First-principles data

1. LiSr₄B₃N₆ in No. 229: PBEsol me* 0.37 m₀
2. Ba₄Cu₃ in No. 12: HSE06 mean atomic volume 40.1 Å³ per atom
3. silicon dioxide in No. 1, neutral Cᵢ, oxygen-rich, 24 atoms/cell: HSE06 (remark: doubtful: it includes the strain energy of another functional's geometry) formation energy E_f 4.23 eV
4. Pt2CuZn in I4/mmm, (100) surface, 4.0 Å film: PBEsol computed bandgap energy 0.00 eV